At the PET-OMAD-S (machine-learned potential) level, Mo6Ni7 in R-3m shows a cell volume per atom of 12.5 Å3/atom.